compound, space group, system, functional, remark, result, observed
ScIn₂AlN₄(010) surface, "Cm, No. 8", 8.5 Å slab, HSE06 hybrid DFT, -, ionization potential (IP) 5.5 eV, -
BaPbBiSbS₆, "Cm, No. 8", -, PET-MAD-S 1.6 (machine-learned potential), -, ΔEf -0.7 eV per atom, -
monoclinic NiWO₄(001) surface, -, 9.8 Å slab, GGA-PBEsol, -, E_surf 1.3 J m-2, -
Ba₂PCl(112̄0) surface, "R3̄m, No. 166", 6.9 Å slab, r2SCAN meta-GGA, -, calculated energy band gap 0.9 eV, -
Ge₅Si, "P6₃mc, No. 186", "substitutional manganese impurity at the silicon site, 1 out of 6", MS2, "doubtful: the moment doesn't fit the electron count, so bands are partly filled on this k-mesh", total spin magnetic moment of the cell 3.249 μ_B; maximum atom-resolved spin moment 3.460 μ_B, -
ReSTe(001) surface, "F4̄3m, No. 216", 10.0 Å slab, GGA-PBEsol, -, WF 4.7 eV, -
HfSn, "P2₁3, No. 198", -, GGA-PBEsol, -, "near-Fermi-level density of states (DOS, window half-width ≈ 0.2 eV) 0.845 states/eV per atom", -
Hg₃SeTe₂(100) surface, "I4̄m2, No. 119", 9.0 Å slab, GGA-PBEsol, -, E_surf 0.2 J m-2, -
Co, Fm-3m, "(001) surface, 10.4 Å film", MACE-MPA-0 (machine-learned potential), -, E_surf 2.6 J m-2, "Co (Fm-3m): mean surface energy 2.282 J/m² (high temperature, near melting point)"
CGeSi4, Imm2, "(010) surface, 5.4 Å film", GGA-PBE, -, WF 5.1 eV, -
tetragonal TlInSe2, I4/mcm, "Mg substituting for Tl, 25% Mg", GGA-PBEsol, -, total spin magnetic moment of the cell 0.944 μ_B; maximum atom-resolved spin moment 0.102 μ_B, -
Pt₂CuAl₆(101̄0) surface, "P3̄m1, No. 164", 7.2 Å slab, PET-MAD-S 1.6 (machine-learned potential), -, E_surf 1.7 J m-2, -
CaAgCoAs₂, "I4̄m2, No. 119", "substitutional palladium impurity at the cobalt site, 1 out of 6", GGA-PBE, -, "near-Fermi-level density of states (DOS, window half-width ≈ 0.4 eV) 0.629 states/eV per atom; spin polarization around the Fermi energy -9.86 %; total spin magnetic moment of the cell 1.294 μ_B; maximum atom-resolved spin moment 1.242 μ_B", -
bcc Mo(311) surface, -, 3.8 Å slab, GGA-PBEsol, -, avg. NN distance rNN 2.394 Å; vertical distance between the film's topmost and bottommost nuclei 2.372 Å; minimum atomic pair distance r_min 2.298 Å, -
AlGaMgO₄(112̄0) surface, "R3m, No. 160", 6.3 Å slab, MS2, doubtful: it includes the strain energy of another functional's geometry, E_surf 0.9 J m-2, -
Co₃B(001) surface, "Pnma, No. 62", 4.3 Å slab, GGA-PBEsol, -, WF 5.1 eV, -